Calculated properties

According to r²SCAN on HSE06 geometries, substitutional Mg on the Si site next to substitutional Ga on the Si site in 4H-SiC (P6$_{3}$mc, hexagonal) (4H polytype, charge -1, spin 1, on the hexagonal site of Si and the quasi-cubic site of Si, about C1 symmetry, nucleus: Si with 4 C at 1.85 to 1.89 Å, 5.02 Å from the atom with the most spin) (remark: the ground state is unsure; the isotropic part lacks core polarization) has a Fermi-contact hyperfine coupling a for silicon-29 of 12.8 MHz and a ²⁹Si anisotropic hyperfine parameter b (with A∥ = a + 2b) of 0.26 MHz.
At the r²SCAN ΔSCF level, an In atom (with a share of the trapped electrons; neighbours O at 2.14, 2.15 and 2.24 Å; nearest metal Zn at 2.52 Å; 1.83 Å from the defect) at an O vacancy with one H 2.7 Å away (charge -1; as H on metal; the missing O was bonded to 1 In, 1 Ga and 1 Zn; the metals nearest to the vacant site are Zn at 1.8 Å, In at 1.8 Å, In at 2.8 Å, In at 2.9 Å and Ga at 3.1 Å) in amorphous 4:2:3 indium-gallium-zinc oxide (remark: not checked against measurements; a learned potential made the glass; metals trap two of the electrons, and in HSE06 such forms are almost never as stable as charge +1; without the cell's charged background, about 0.2 eV higher per unit of positive charge) shows an In 3d binding energy relative to the average for indium in the defect-free film of -0.52 eV.
At the HISS level, near-interfacial V_In in an amorphous HfO$_{2}$/In$_{2}$O$_{3}$ bilayer, both layers amorphous (within non-crystalline In$_{2}$O$_{3}$, 3.0 Å from interface no. 1) (remark: one site in one model; one charge is only metastable; the glass itself may hold the carrier; includes a wider rearrangement of the stack; the same calculation in HSE06 missed its lab check) shows a trap energy E$_{T}$ − E$_{V}$ for the -1/-2 transition, with respect to the a-In$_{2}$O$_{3}$ valence band of 3.12 eV.
At the LAK on r²SCAN geometries level, an O atom (bonded to 2 In and 2 Zn; 2.51 Å from the defect) at interstitial H (charge -1; as H on metal; nearest metals Zn at 1.8 Å, In at 1.9 Å, Ga at 2.6 Å, Ga at 3.0 Å and In at 3.0 Å) in amorphous In-Ga-Zn oxide (In:Ga:Zn = 3:2:1) (remark: such values missed their lab check; a learned potential made the glass; usually not the lowest form at this charge) shows an electric quadrupole coupling constant C_Q of the O-17 nucleus of -2.34 MHz.
According to ωB97M-V//ωB97X-D3(BJ), the gas-phase ligand exchange Ir(acac)(cod) + Al(CH3)3 → Ir(CH3)(cod) + Al(acac)(CH3)2 (acac: acetylacetonate, cod: 1,5-cyclooctadiene) (remark: not checked against measurements) has a Δ$_{r}$H(298 K) of -38.8 kJ/mol, a Gibbs free energy of the products relative to the reactants at 100 °C and 1 bar of -44.2 kJ/mol, a Gibbs free energy of the products relative to the reactants at 200 °C and 1 bar of -46.6 kJ/mol, a Gibbs free energy of the products relative to the reactants at 300 °C and 1 bar of -49.2 kJ/mol and a Gibbs free energy of the products relative to the reactants at 400 °C and 1 bar of -52.0 kJ/mol.
According to r²SCAN-D4/SMD//B3LYP-D4 with no outer waters, the aqueous conversion of [Hf(H2P2O7)(OH)2(H2O)4] (capped trigonal prismatic, singlet, ligand bound by 1 phosphoryl O, protonated at phosphoryl O ×2) to [Hf(H2P2O7)(OH)2(H2O)3] (pentagonal bipyramidal, singlet, ligand bound by 2 phosphoryl O, protonated at phosphoryl O ×2) (balanced by liquid water; ligand, in any protonation state: pyrophosphate) (remark: not checked against measurements) has a standard Gibbs free energy change at 25 °C of -3.3 kJ/mol.
According to optB88-vdW//rev-vdW-DF2, cyclo[C(CH$_{3}$)(NCH$_{3}$)N(CH$_{3}$)SiH]* → cyclo[C(CH$_{3}$)(NCH$_{3}$)N(CH$_{3}$)Si]* + H* on the Ni/Si-terminated NiSi(010) surface (axes b < a < c) (remark: not checked against measurements; a bond is so stretched that an adsorbate may be little more than its pieces) has a surface reaction energy ΔE, each adsorbate in its own cell of -0.13 eV.
At the harmonic transition-state theory on RPBE//rev-vdW-DF2 level, Al(C$_{2}$H$_{5}$)Cl_ads → Al(C$_{2}$H$_{5}$)_ads + Cl_ads on aluminum-terminated Ni$_{2}$Al$_{3}$(10$\bar{1}$1) shows a 200 °C forward rate constant, log10(k/s⁻¹) of 12.2, a 300 °C forward rate constant, log10(k/s⁻¹) of 12.2, a 400 °C forward rate constant, log10(k/s⁻¹) of 12.2 and a log10 of the reverse rate coefficient in s⁻¹ per surface site at 300 °C, for unit coverages of the reacting species of 7.4.
According to PBEsol ΔSCF on r²SCAN+rVV10 geometries, an F atom (bonded to C, and to Hf of the surface) of intact adsorbed CF4 on (001) facet of monoclinic-phase HfO$_{2}$, fluorinated to 7.6 bridging F per nm² (at a coverage of 0.95/nm²) (remark: its lab check passed, but had no case like this; one of several forms of this termination; the surface is metastable, as it has a lower form) has a F 1s BE (vs. E$_{vac}$ of the adsorbate-free surface, one-point calibration to experiment) of 694.69 eV.
At the PBEsol (partly with r²SCAN force constants) + T-matrix and Boltzmann transport level, substitutional Mo on the In site in bixbyite In$_{2}$O$_{3}$ (C2-symmetric In site, q = +2, 1 unpaired electron(s), no free-carrier scattering, 1×10²⁰ cm⁻³) (remark: the same calculation in r2SCAN missed its lab check on dopants that give free carriers; leaves out scattering by the defect's spin or reorientation; the force constants are rough; sensitive to a small gap between the defect's levels) shows a κ$_{L}$ (300 K, defect mass perturbation only) of 12.8 W/(m·K).
According to LAK with a full core hole on r²SCAN geometries, an O atom (neighbours Ga at 1.82 Å (which has 4 O), Ga at 1.83 Å (4 O), Zn at 2.03 Å (4 O)) in amorphous GaZnO_x (Ga/Zn = 2/1) (quenched structure 3, no defects, broadening of 1 eV, energy axis shifted so the ZnO peak matches experiment) (remark: not checked against measurements; a learned potential made the glass) has an O K-edge absorption cross section at the 1st of 4 peaks of 0.98 Mb, an O K-edge absorption cross section at the 2nd of 4 peaks of 0.94 Mb, an O K-edge NEXAFS cross section at the 3rd of 4 maxima of 0.65 Mb and an O K-edge NEXAFS peak height (absolute cross section, 4th of 4 peaks) of 0.42 Mb.
At the HSE06 level, an O atom (bonded to 1 Zn at 1.90 Å, 1 Mg at 1.96 Å and 1 In at 2.07 Å; bonded to the added Mg; 2.1 Å into the amorphous InGaZnO4 from the interface) at Mg on Ga's site with added H (charge 0; 3.3 Å into the amorphous InGaZnO4 from the interface) in a stack of atomistic model 2 of the all-amorphous SiO$_{2}$-on-InGaZnO$_{4}$ stack (remark: one small model of the interface) shows an oxygen partial atomic charge (IAO scheme, ground state) of -1.19 e.
At the RPBE ΔSCF on r²SCAN+rVV10 geometries level, an I atom (bonded to 3 Rh of the surface) of reacted HI (split into I (on Rh) and H (on Rh)) on clean Rh(111) (at a coverage of 1.01/nm²) (remark: not checked against measurements; other products may be lower) shows an I 3d5/2 binding energy shift relative to I bonded to H in gas-phase HI (work function of the adsorbate-free surface added) of -2.81 eV.
At the rev-vdW-DF2 level, Hf(HBr)(NH$_{2}$)Br$_{2}$ on Hf/N-terminated HfN(100) (remark: a structure isn't fully relaxed; a bond is so stretched that an adsorbate may be little more than its pieces; some starts fell apart, so it may be short-lived) shows an intramolecular N–H bond length of the adsorbed species of 1.02 Å.
At the DLPNO-CCSD(T)/CBS//B3LYP-D4 plus ωB97M-V/SMD solvation with no outer waters and a literature proton hydration energy level, the ionization of [Au(HSO$_{4}$)(H$_{2}$O)$_{3}$]²⁺ in water to H⁺ and the conjugate base [Au(HSO$_{4}$)(OH)(H$_{2}$O)$_{2}$]⁺ (ligand, in any protonation state: sulfate) (remark: the same calculation in ωB97M-V/SMD missed its lab check; the method's mean absolute error on like measurements is 4.4 log units) shows an acid dissociation constant (pKa) at 25 °C of -17.7.
At the HSE06 on r²SCAN geometries level, a Ga atom (bonded to 4 O; 3.01 Å from the defect) at an O vacancy (charge +2; the missing O was bonded to 3 Ga; nearest metals Ga at 1.5 Å, Ga at 2.0 Å, Ga at 2.8 Å, Ga at 3.0 Å and Ga at 3.4 Å) in amorphous GaZnO_x (Ga/Zn = 5/1) (remark: such values missed their lab check; a learned potential made the glass) shows a ⁷¹Ga quadrupolar coupling constant C_Q of -23.5 MHz.